{"formula": "interstitial O near the interface of Al2O3 on cation-terminated In0.5Ga0.5As(001)", "case": "0.7 Å into the In0.5Ga0.5As from interface 2, the lower cation-terminated (001) face of In0.5Ga0.5As against Al2O3, bonded to 1 As + 1 In at charge +2, bonded to 1 Al + 1 Ga + 1 In at charge -2", "xc": "TASK", "remark": "one site in one model; the same calculation in HSE06 missed its lab check", "disproportionation energy U_eff for 2 D^q → D^(q+1) + D^(q−1), q = +1 [eV]": 0.20}
{"formula": "near-interfacial Ti_i defect in the SiO₂-on-Si(001) structure (model #2)", "case": "1.0 Å into the Si from interface 1, bonded to 3 O + 1 Si at charge +2, bonded to 3 O + 1 Si at charge -1", "xc": "HSE06", "remark": "one site in one model; not converged with the cell's size", "disproportionation energy U_eff for 2 D^q → D^(q+1) + D^(q−1), q = +1 [eV]": 1.82}
{"formula": "C adlayer on the Al-terminated Ni₂Al₃(101̄1) surface", "case": "A = 1.21 nm²", "xc": "RPBE//rev-vdW-DF2", "remark": "not checked against measurements; the surface itself rearranges; at best metastable in rev-vdW-DF2; lies above a mixture of thinner and denser layers in rev-vdW-DF2", "ΔEf per adsorbate at 10.8 nm^-2 vs. CH₄(g) and H₂(g), mean [eV]": 2.47}
{"formula": "hexagonal MoP (molybdenum phosphide)", "sg": "P6̄m2, hexagonal", "case": "V_Mo–B complex, B coordination: 3 P + 3 Mo", "xc": "r2SCAN", "remark": "rough, from a coarse k-mesh", "V_rel [Å³]": 0.7}
{"formula": "ScN", "sg": "Fm-3m", "case": "in shear on (001) along [110], other stresses relaxed", "xc": "r2SCAN", "remark": "past the first instability in r2SCAN", "shear stress based on instantaneous area at a shear strain γ of 21% [GPa]": 28.9, "shear stress based on instantaneous area at a shear strain γ of 24.5% [GPa]": 29.9, "shear stress based on instantaneous area at a shear strain γ of 28% [GPa]": 29.4, "shear stress based on instantaneous area at a shear strain γ of 31.5% [GPa]": 27.8}
{"formula": "monoclinic hafnium oxide", "sg": "P2₁/c, monoclinic", "case": "C-on-O substitution neighboring a Sc-on-Hf substitution, charge 0, spin 1/2, on the O site with 3 Hf at a mean 2.08 Å, about C1 symmetry, nucleus: C with 1 O at 1.39 Å, 2 Hf at 2.25 to 2.49 Å and 1 Sc at 2.29 Å, part of the defect and with the most spin", "xc": "r2SCAN on HSE06 geometries", "∫(ρ↑ − ρ↓) dV over the atom's Voronoi cell [electrons]": 0.642}
{"formula": "initially bare monoclinic ZrO2(-111), then modified (O replaced by 2 Cl: 3.0 per nm²)", "case": "recoil ejection of Zr from the surface, kick along the outward normal to the Zr atom, which has 4 Zr-O and 2 Zr-Cl bonds to the surface and lies 2.35 Å below the highest atom, 1.33 nm² cell at 0 K, one trajectory after a recoil of 20.5 eV", "xc": "r2SCAN molecular dynamics", "remark": "may be off, as the trajectory didn't conserve energy well", "net potential-energy increase ΔEp after 112.32 fs [eV]": 11.40, "net potential-energy increase ΔEp after 172.08 fs [eV]": 12.46, "net potential-energy increase ΔEp after 208.84 fs [eV]": 12.97, "net potential-energy increase ΔEp after 244.15 fs [eV]": 13.54, "net potential-energy increase ΔEp after 285.1 fs [eV]": 12.27}
{"formula": "HfZrO₄ (HZO)", "sg": "Pc, monoclinic", "case": "La-on-Zr substitution neighboring interstitial H, polar orthorhombic phase, Hf and Zr in alternate (001) planes, charge -1, spin 1/2, about C1 symmetry, nucleus: Zr with 7 O at 2.08 to 2.21 Å, 3.29 Å from the atom with the most spin", "xc": "HSE06", "remark": "not checked against measurements; this charge is never the stable one; the sign means little, as η is near 1", "⁹¹Zr quadrupole coupling constant CQ [MHz]": -11.2, "asymmetry parameter η": 0.90}
{"formula": "amorphous mixed oxide of indium, gallium and zinc in the atomic proportions 1:3:6", "case": "O atom (bonded to 2 Ga and 1 Zn at 1.83 to 1.93 Å), pristine, quenched model 5", "xc": "r2SCAN with semicore states", "remark": "such values missed their lab check; a learned potential made the glass", "¹⁷O quadrupole coupling C_Q (eQV_zz/h) [MHz]": 4.75}
{"formula": "amorphous Ga-Zn oxide (Ga:Zn = 1:5)", "case": "Zn atom (bonded to 4 O at 1.92 to 2.08 Å), defect-free, quenched sample 7", "xc": "LAK on r2SCAN geometries", "remark": "such values missed their lab check; a learned potential made the glass", "⁶⁷Zn quadrupole coupling C_Q (eQV_zz/h) [MHz]": -22.3}
{"formula": "N vacancy with added OH near the interface of Si3N4 on the polar faces of GaN", "case": "Si₃N₄/GaN interface 1, gallium-polar (0001) orientation of the GaN, 1.4 Å into the GaN", "xc": "HISS", "remark": "one site in one model; the passivant doesn't stay bonded at the defect; not checked against measurements", "binding energy with respect to a gas-phase OH radical, positive when bound, with charge q = 0 before and after [eV]": 5.68}
{"formula": "a-In-Ga-Zn-O (In:Ga:Zn = 2:1:2) containing an O_i defect", "case": "at a site where it rests at charge 0 as a peroxide ion, with O bonded to Ga at 1.97 Å, In at 2.24 Å, and O bonded to Zn at 1.98 Å, Zn at 2.00 Å, Zn at 2.43 Å", "xc": "HSE06", "remark": "a learned potential made the glass; not checked against measurements, and a related check on crystals missed; a single hole may be bound too weakly; one site in one model; includes a lasting rearrangement of the glass", "Ec − ε(0/-1) [eV]": 0.39, "ε(0/-1) − Ev [eV]": 1.84}
{"formula": "a single W adatom on Ta(110) with Mo in a quarter of its top layer", "xc": "transition-state theory on RPBE with r2SCAN+rVV10's prefactor", "remark": "not checked against measurements; the added element's arrangement is assumed", "single-path hopping rate in the most favorable direction at 25 °C [s⁻¹]": 7e-10, "single-path hopping rate in the most favorable direction at 100 °C [s⁻¹]": 1.5e-05, "single-path hopping rate in the most favorable direction at 250 °C [s⁻¹]": 1.2, "single-path hopping rate in the most favorable direction at 400 °C [s⁻¹]": 670}
{"formula": "tetragonal Al2 As1 Sb1", "sg": "P4̄m2, tetragonal", "case": "interstitial Mo, ordered alloy, at the chemical-potential limit that minimizes the defect formation energy, μ_Mo = -0.18 eV referenced to the element", "xc": "r2SCAN+rVV10 with HSE06 band edges", "remark": "a lower state may be missing; the defect may not keep this charge in a larger cell; an unsure finite-size correction; not checked against measurements", "energy of formation for net charge +3 with the electron chemical potential at the VBM [eV]": 1.84}
{"formula": "a-InGaZnO₄", "case": "reaction Ga-O + HCl → Ga-Cl + H-O of one molecule with one Ga-O bond, single site picked for low TS energy, d(Ga–O) = 1.87 Å, attacked Ga coordination 5 O, leaving O coordination 2 Ga + 1 Zn, angles to the bond at that O = 115°, 123°", "xc": "rev-vdW-DF2 on r2SCAN+rVV10 geometries", "remark": "the same calculation in r2SCAN+rVV10 missed its lab check on reaction energies; a learned potential made the glass; other bonds change too; the search is unsure in glasses with a metal; the molecule falls apart with no barrier; the attacked bond doesn't fully break; includes a lasting rearrangement of the glass", "ΔE_rxn (vs. free molecule + empty glass, negative = favourable) [eV]": -0.13}
{"formula": "β-gallium oxide", "case": "Ca-on-Ga substitution neighboring a Ga vacancy, 4-fold O-coordinated Ga site (mean distance 1.84 Å) and 6-fold O-coordinated Ga site (mean distance 2.00 Å), total magnetic moment 2 μB for q = 0 and 1 μB for q = -1", "xc": "DD-r2SCAN", "remark": "the same atoms are lower as another defect; the host also self-traps holes; from an extrapolated curve; such barriers missed their lab check, and real ones can be far lower", "Eb,p (classical, CC diagram, q = -1 before capture) [eV]": 0.34}
{"formula": "non-crystalline In-Ga oxide of metal composition In:Ga = 3:1", "case": "O atom (bonded to 4 In at 2.07 to 2.32 Å), pristine, quenched model 6", "xc": "r2SCAN with semicore states", "remark": "such values missed their lab check; a learned potential made the glass; the sign means little, as η is near 1", "¹⁷O quadrupole coupling C_Q (eQV_zz/h) [MHz]": 1.95}
{"formula": "gas-phase dissociative ionization e⁻ + BH(NMe2) → BH + NMe2⁺ (rearranged) + 2 e⁻", "xc": "CCSD(T)//ωB97X-D3(BJ)", "remark": "not checked against measurements", "0 K thermochemical threshold energy [eV]": 10.28}
{"formula": "zinc blende gallium phosphide", "sg": "F4̄3m, cubic", "case": "Mn-on-Ga substitution, net spin moment: 4 μB for charge 0, 5 μB for charge -1", "xc": "DD-r2SCAN", "remark": "from an extrapolated curve; such barriers missed their lab check, and real ones can be far lower", "Eb,p (classical, CC diagram, q = -1 before capture) [eV]": 0.29}
{"formula": "Mg3CdTe4", "sg": "P-43m", "case": "interstitial N, an ordered alloy, with the pure elements as reservoirs", "xc": "rev-vdW-DF2 with HSE06 band edges", "remark": "a lower state may be missing; not checked against measurements", "midgap formation energy [eV]": 2.44, "defect charge state q (EF at midgap) [e]": -1}
{"formula": "aniline adsorbed on bare diamond(100), with symmetric dimers (2×1)", "case": "coverage 0.99 per nm², intact", "xc": "rev-vdW-DF2//r2SCAN+rVV10", "remark": "the same calculation in r2SCAN+rVV10 missed its lab check", "energy of adsorption, negative when adsorption is favorable [eV]": -5.59}
{"formula": "non-crystalline Ga-Zn oxide of metal composition Ga:Zn = 1:2", "case": "O atom (bonded to 1 Ga and 2 Zn; 1.84 Å from the defect) at interstitial H (charge +1; as a hydroxyl; nearest metals Zn at 2.4 Å, Zn at 2.4 Å, Zn at 2.4 Å, Ga at 2.6 Å and Zn at 2.8 Å)", "xc": "r2SCAN", "remark": "such values missed their lab check; a learned potential made the glass; includes a lasting rearrangement of the glass; the sign means little, as η is near 1", "¹⁷O quadrupole coupling C_Q (eQV_zz/h) [MHz]": 2.23, "electric field gradient asymmetry parameter": 0.97}
{"formula": "(101) face of α-cristobalite SiO₂, hydroxylated with 4.9 single silanols per nm², then loaded with 2.5 HF per nm²", "case": "one impact of a neutral 50 eV Ar atom, normal incidence, aim point 0.1 Å from the highest-lying Si, line–atom distances 0.65 Å (F, 0.4 Å above top) and 0.10 Å (Si, 1.1 Å below top), 0 K slab, at the peak of the force on the projectile", "xc": "RPBE on r2SCAN geometries", "remark": "not checked against measurements; one trajectory, not a mean", "potential energy U, with U = 0 for the slab at rest and the projectile infinitely far away [eV]": 15.31}
{"formula": "cubic boron nitride", "case": "O-on-N substitution neighboring a B vacancy, charge +1, spin 3/2, about C3v symmetry, nucleus: B with 4 N at 1.56 Å, 3.82 Å from the atom with the most spin, mean of 6 alike", "xc": "DD-PBE0 on HSE06 geometries", "remark": "a state with opposed spins is lower; not HSE06's ground state", "isotropic component of the boron-11 hyperfine interaction [MHz]": 0.77, "axial part b of the boron-11 hyperfine tensor (where A∥ = a + 2b) [MHz]": 0.39, "¹¹B quadrupolar coupling constant CQ [MHz]": 0.08, "∫(ρ↑ − ρ↓) dV over the atom's Voronoi cell [electrons]": 0.005}